Computed values

Co(0001) on W-terminated WC(0001) by r²SCAN+rVV10 => spacing 2.20 Å
Ag(001) on polar orthorhombic hafnia-type HfO2(110) by r²SCAN+rVV10 => spacing 2.27 Å
V(110) on IrSi(011) by r²SCAN+rVV10 => spacing 1.76 Å
Ag(111) on Li2CO3(001) by r²SCAN+rVV10 => spacing 2.78 Å
TiN(001) on SrF2(110) by r²SCAN+rVV10 => spacing 2.38 Å
Pb(111) on LaAlO3(10−14) by r²SCAN+rVV10 => spacing 2.51 Å
K(110) on TeO2(100) by r²SCAN+rVV10 (remark: the interface didn't stay intact) => spacing -3.86 Å
Rh(001) on 4H-type SiC(10−10) by r²SCAN+rVV10 => spacing 1.59 Å
Rh(111) on CaO(001) (rock salt structure) by r²SCAN+rVV10 => spacing 2.51 Å
Ir(111) on C49-type TiSi2(010) by r²SCAN+rVV10 => spacing 1.84 Å
Sn(100) on InTaO4(−111) by r²SCAN+rVV10 => spacing 2.14 Å
Al(111) on CaO(001) by r²SCAN+rVV10 => spacing 2.48 Å
Sr(111) on rock salt-type TaN(001) by r²SCAN+rVV10 => spacing 2.62 Å
W(110) on Sr-terminated SrHfO3(010) by r²SCAN+rVV10 => spacing 2.37 Å
Zr(0001) on PbWO4(101) by r²SCAN+rVV10 (remark: the interface didn't stay intact) => spacing 0.82 Å
Ti(0001) on LaOBr(001) by r²SCAN+rVV10 => spacing 2.19 Å
Y(0001) on PtSi(011) by r²SCAN+rVV10 => spacing 1.74 Å
Cr(110) on MgF2(110) (rutile structure) by r²SCAN+rVV10 => spacing 1.87 Å
Pb(111) on MgF2(110) by r²SCAN+rVV10 => spacing 2.60 Å
Cu3Au(111) on CaF2(111) by r²SCAN+rVV10 => spacing 2.56 Å
Co(0001) on KBr(001) by r²SCAN+rVV10 => spacing 2.90 Å
Cr(110) on GaN(11−20) by r²SCAN+rVV10 => spacing 1.71 Å
Pd(001) on Si3N4(0001) (α-silicon nitride structure) by r²SCAN+rVV10 => spacing 1.66 Å
Rh(111) on Mo2C(111) by r²SCAN+rVV10 => spacing 1.56 Å